Calculated properties

gas-phase dissociative electron attachment e⁻ + BCl2(NMe2) → BCl(NMe2)⁻ + Cl
functional: r2SCAN-D4//ωB97X-D3(BJ)
remark: not checked against measurements
0 K thermochemical limit for the reaction: 4.65 eV